Computed values

CdZnGe2As4 [I-4] by HSE06, on the structure from r²SCAN, of the electrons alone, at long wavelengths -> birefringence in HSE06 0.075, refractive index in HSE06 3.541
thallium palladium iodide (Tl4PdI6) [P4/mnc, no. 128] by HSE06, on the structure from r²SCAN+rVV10, of the electrons alone, at long wavelengths -> birefringence in HSE06 0.224, refractive index in HSE06 2.515
B2 O6 Sr1 Ti1 [R-3, no. 148] by HSE06, on the structure from r²SCAN, of the electrons alone, at long wavelengths -> birefringence in HSE06 0.196, refractive index in HSE06 1.864
BaZnClF3 [Cmc21] by HSE06, on the structure from r²SCAN, of the electrons alone, at long wavelengths -> birefringence in HSE06 0.059, refractive index in HSE06 1.620
Sn3GeO4 [R3] by HSE06, on the structure from r²SCAN+rVV10, of the electrons alone, at long wavelengths -> birefringence in HSE06 0.139, refractive index in HSE06 2.576
Ge5 P6 Se18 Sr1 [Pc, no. 7] by HSE06, on the structure from r²SCAN+rVV10, of the electrons alone, at long wavelengths -> birefringence in HSE06 0.228, refractive index in HSE06 2.765
Ga2 N5 Na1 [Cmc2_1, no. 36] by HSE06, on the structure from r²SCAN, of the electrons alone, at long wavelengths -> birefringence in HSE06 0.141, refractive index in HSE06 1.909
hexagonal gallium nitride by HSE06, on the structure from r²SCAN, of the electrons alone, at long wavelengths -> birefringence in HSE06 0.033, refractive index in HSE06 2.264 [experimental value: refractive index 2.3 (wurtzite, 300 K)]
Ge1 Sn1 Te2 [P6_3mc, no. 186] by HSE06, on the structure from r²SCAN+rVV10, of the electrons alone, at long wavelengths -> birefringence in HSE06 0.051, refractive index in HSE06 4.698
P1 Rh1 S1 [Pbca, no. 61] by HSE06, on the structure from r²SCAN+rVV10, of the electrons alone, at long wavelengths -> birefringence in HSE06 0.046, refractive index in HSE06 3.704
tristrontium silicate [P4/ncc, no. 130] by HSE06, on the structure from r²SCAN, of the electrons alone, at long wavelengths -> birefringence in HSE06 0.007, refractive index in HSE06 1.760 [experimental value: refractive index 1.795 (at 589 nm, greatest principal value)]
germanium selenide [R-3m, no. 166] by HSE06, on the structure from r²SCAN+D4, of the electrons alone, at long wavelengths -> birefringence in HSE06 1.549, refractive index in HSE06 3.752 [experimental value: GeSe (Pnma): refractive index 4.25 (at 589 nm)]